Calculated properties

r2SCAN gives niobium vanadium oxide (Nb7VO20) [Immm, orthorhombic] a density of 4.34 g/cm^3, an energy above the lowest-energy combination of other phases of 19 meV per atom and a cohesive energy (E_coh) of 6.63 eV atom⁻¹. r2SCAN predicts that potassium bismuth niobium oxide (K2BiNbO6) [Fm-3m, cubic] has a density of 5.84 g/cm^3, an energy above the lowest-energy combination of other phases of 28 meV per atom and a cohesive energy (E_coh) of 4.73 eV atom⁻¹. r2SCAN gives lanthanum scandium zirconium nitride (La3ScZrN5) [P2/m, monoclinic] a density of 6.72 g/cm^3, a cohesive energy (E_coh) of 6.20 eV atom⁻¹ and a density of states at the Fermi level of 0.164 per eV per atom. rev-vdW-DF2 predicts that MoTeSe [P31c] has a density of 7.03 g/cm^3 and an energy above the lowest-energy combination of other phases of 40 meV per atom.